DFT results

formula  symmetry  theory  remark  energy relative to the Amm2 ordering with 40% unlike pairs [meV atom⁻¹]
Hf2Zr2RuRh3  P1  HSE06  doubtful: it includes the strain energy of another functional's geometry  34.35